- Pd5Sn3 (Cmmm), (221) surface, slab: large: r2SCAN ΔE_H* (r2SCAN) -0.37 eV, ΔE_S* (r2SCAN) -0.83 eV, r2SCAN adsorption energy of H relative to that of S 0.46 eV
- OZr₄ (R3̄), (101̄0) slab: r2SCAN work function 3.06 eV
- CGaV₂ (P6₃/mmc), (0001) slab: the study of adsorption in HSE06 (starting from r2SCAN's structures) HSE06-calculated hydrogen adsorption energy ΔE_H -1.15 eV, HSE06-calculated chlorine adsorption energy ΔE_Cl -2.71 eV, HSE06 adsorption energy of H relative to that of Cl 1.55 eV
- Ta6Mo5Fe (Immm), (001) surface: r2SCAN (remark: on the TaMo side of (001), next to Mo) H₂ dissociation TS energy (r2SCAN) -0.51 eV